DFT results

- Rb4I3BrF4 (No. 38): HSEsol (remark: doubtful: it includes the strain energy of another functional's geometry) E_mix (ref. RbIF and RbBrF, both I4/mmm) -6.470 meV per atom